Calculated properties

With LDA, we obtain for CsK2TlCl4 (P2/m) (+0.5% biaxial strain in the (010) plane) a directionally averaged hole effective mass (harmonic mean) of 1.388 m₀, an energy difference ΔE with respect to the unstrained lattice of 0.056 meV atom⁻¹ and a mean biaxial stress (tension positive) of 0.186 GPa. With PET-OMat-S (machine-learned potential), we obtain for Sn8S3Se4Te (#123) a formation energy per atom of -0.39 eV per atom. Calculations on WPd6Ga (#123) (-2% biaxial strain in the (100) plane) with r²SCAN yield a cell volume per atom of 14.5 A^3/atom. Calculations on W2B3 (#44) (-0.5% biaxial strain in the (100) plane) with r²SCAN yield an average DOS within approximately ±0.2 eV of the Fermi level of 0.247 states/eV per atom, an energy difference ΔE with respect to the unstrained lattice of 1.117 meV atom⁻¹ and a mean biaxial stress (tension positive) of -3.591 GPa. Calculations on In6PAs5 (#21) with SOGGA11 yield a bulk modulus B of 56 GPa. Calculations on TaAg3 (#187) with r²SCAN yield a bulk modulus B of 128 GPa. With LDA, we obtain for Sc2Cu2Ga (#127) (remark: doubtful) an average DOS within approximately ±0.2 eV of the Fermi level of 0.752 states/eV per atom. With r²SCAN, we obtain for GaAlNSb (#156) an average DOS within approximately ±0.2 eV of the Fermi level of 0.271 states/eV per atom and a ⟨vF⟩ of 5.453 10⁵ m/s. With BEEF-vdW, we obtain for Ca4As2HBr (#166) (R-3m order with 40% unlike pairs) a calculated band gap of 1.58 eV. With r²SCAN, we obtain for BaHOI (#186) a calculated minimum vertical band gap of 4.430 eV. With PBEsol, we obtain for Ag5Ni3 (Amm2) a magnetic moment per atom of 0.14 μB/atom. With SevenNet-l3i5+D3(BJ) (machine-learned potential), we obtain for MgCdGe2As4 (#1) a formation energy per atom of -0.14 eV per atom. With PBEsol, we obtain for NiCu9 (Cm) (-3% uniaxial strain along [001]) an average DOS within approximately ±0.2 eV of the Fermi level of 0.374 states/eV per atom, an energy difference ΔE with respect to the unstrained lattice of 4.259 meV atom⁻¹ and a σ_uniaxial (tensile > 0) of -3.792 GPa. With RPA@PBEsol, we obtain for vanadium disilicide (VSi2) (#139) (remark: doubtful: it includes the strain energy of another functional's geometry) a structural energy difference relative to the P6422 form of 71.82 meV atom⁻¹. With GFN1-xTB (tight binding), we obtain for Ag5FCl4 (#139) (-1.2% biaxial strain in the (001) plane) a cell volume per atom of 21.6 A^3/atom. Calculations on RuAl2 (#70) (+2% biaxial strain in the (001) plane, other dimensions held) with optB86b-vdW yield an energy difference ΔE with respect to the unstrained lattice of 12.84 meV atom⁻¹ and a mean biaxial stress (tension positive) of 7.107 GPa. With MACE-MPA-0 (machine-learned potential), we obtain for Ti3Fe8Al (#156) a lowest zone-centre optic mode frequency (negative when imaginary) of 103.8 cm^-1. With SG4, we obtain for Ba6ZrO8 (#225) a calculated minimum vertical band gap of 2.739 eV. With r²SCAN, we obtain for KAgMnCl6 (#149) (remark: doubtful) a directionally averaged hole effective mass (harmonic mean) of 4.458 m₀. Calculations on LaCdGa (#194) with PET-OMat-S (machine-learned potential) yield a Voigt–Reuss–Hill shear modulus of 32.64 GPa, a Young's modulus (Voigt–Reuss–Hill average) of 81.33 GPa, a single-crystal elastic constant C11 of 111.0 GPa, a single-crystal elastic constant C12 of 33.38 GPa, a single-crystal elastic constant C13 of 35.25 GPa and a single-crystal elastic constant C33 of 65.11 GPa. With PBEsol, we obtain for iridium monoboride (IrB) (#63) (+3% biaxial strain in the (010) plane, other dimensions held) a calculated band gap of 0.00 eV. Calculations on NaNbTe2 (#187) with MACE-MPA-0 (machine-learned potential) (remark: without LO-TO splitting) yield a highest Γ-point phonon frequency of 225 cm^-1. Calculations on PtIrCu2Al2 (Fmm2) with r2SCAN-L yield an average DOS within approximately ±0.2 eV of the Fermi level of 0.494 states/eV per atom. Calculations on Ag4Al3 (#107) (-1.2% biaxial strain in the (001) plane) with AM05 (remark: doubtful) yield an average DOS within approximately ±0.2 eV of the Fermi level of 0.378 states/eV per atom.